Calculated properties

We ran r2SCAN+rVV10 on the (111) PbCdI4 surface (P21/c, monoclinic) and found that its specific surface energy is 0.21 J m⁻².
We ran r2SCAN on a (110)-oriented surface of potarite (PdHg) (P4/mmm, tetragonal) and found that its specific surface energy is 0.89 J m⁻².
When the (01-13) surface of Ga16BiAs15 (P3m1) is calculated with r2SCAN, the specific surface energy is 0.73 J m⁻².
We ran r2SCAN on the (111) Ti3Al5 surface (C2/m, monoclinic) and found that its specific surface energy is 1.79 J m⁻².
We ran r2SCAN+rVV10 on the (211) Hf2Zr4AgHg surface (Pmmm, orthorhombic) and found that its specific surface energy is 2.02 J m⁻².
When the (100) Ta3Co3Sb4 surface (I-43d, cubic) (spin-paired calculation) is calculated with r2SCAN+rVV10 (remark: may be polar), the specific surface energy is 1.33 J m⁻².
When the (0001) TlPa2O6 surface (P-3m1, trigonal) is calculated with r2SCAN+rVV10 (remark: may be polar), the specific surface energy is 1.45 J m⁻².
We ran r2SCAN on the (110) Al5O3N3 surface (Pmm2, orthorhombic) and found that its specific surface energy is 2.43 J m⁻².
When the (1-11) surface of Cs8Pb7HgBr24 (P-1) is calculated with r2SCAN+rVV10, the specific surface energy is 0.28 J m⁻².
We ran r2SCAN on the (0001) Na2Sc6S9 surface (P-31m, trigonal) and found that its specific surface energy is 0.39 J m⁻².
When the (01-14) GeSi4H2 surface (P-3m1, trigonal) is calculated with r2SCAN+D4, the specific surface energy is 1.10 J m⁻².
When the (011) AlNbO3 surface (Cm, monoclinic) is calculated with r2SCAN, the specific surface energy is 1.84 J m⁻².
When the (110) BiInO4 surface (P-421m, tetragonal) is calculated with r2SCAN, the specific surface energy is 1.15 J m⁻².
We ran r2SCAN on the (101) surface of Pt2CuSi (Pnma) and found that its specific surface energy is 1.36 J m⁻².
When the (123) Cs4MgCd5Te8 surface (I222, orthorhombic) is calculated with r2SCAN+rVV10, the specific surface energy is 0.32 J m⁻².
We ran r2SCAN on the (110) Heusler ScPt2Al surface and found that its specific surface energy is 1.24 J m⁻².
When the (102) Ti2Fe4SnSi surface (P4/mmm, tetragonal) is calculated with r2SCAN (remark: may be polar), the specific surface energy is 2.25 J m⁻².
We ran r2SCAN+rVV10 on the (101) Ra(NO3)2 surface (P21/m, monoclinic) and found that its specific surface energy is 0.22 J m⁻².
When the (010) MgCd2BeS4 surface (Pc, monoclinic) is calculated with r2SCAN, the specific surface energy is 0.44 J m⁻².
We ran r2SCAN on the (011) surface of Ag3As2O7 (P21/c) (remark: perhaps lowered by a distortion) and found that its specific surface energy is 0.41 J m⁻².
When the (111) Cr23C6-type Co23B6 surface is calculated with r2SCAN, the specific surface energy is 2.40 J m⁻².
We ran r2SCAN on the (101) NiFe2O4 surface (I-42d, tetragonal) (remark: may be polar) and found that its specific surface energy is 1.67 J m⁻².
When the (010) GdSc22CrTe12Se24 surface (Pm, monoclinic) is calculated with r2SCAN+rVV10, the specific surface energy is 0.51 J m⁻².
We ran r2SCAN on the (102) surface of Al2SbP (I-42d) and found that its specific surface energy is 0.79 J m⁻².
When the (100) MgCdPN3 surface (Pna21, orthorhombic) is calculated with r2SCAN, the specific surface energy is 1.41 J m⁻².
We ran r2SCAN on the (001) surface of ZnSiAs2 (P-4m2) and found that its specific surface energy is 0.72 J m⁻².
When the (10-1) Ca2Zr3O8 surface (C2/m, monoclinic) is calculated with r2SCAN, the specific surface energy is 1.17 J m⁻².
When the (102) Hf6N surface (Pmma, orthorhombic) is calculated with r2SCAN, the specific surface energy is 2.12 J m⁻².
When the (11-1) ZrAsP surface (C2/m, monoclinic) is calculated with r2SCAN, the specific surface energy is 0.86 J m⁻².
We ran r2SCAN on the (10-17) surface of Ta2C (R-3m) and found that its specific surface energy is 3.01 J m⁻².
When the (101) VAs2 surface (I4/mcm, tetragonal) is calculated with r2SCAN, the specific surface energy is 0.95 J m⁻².
We ran r2SCAN on the (10-1) Ba2Cu5Si2 surface (C2/m, monoclinic) and found that its specific surface energy is 0.92 J m⁻².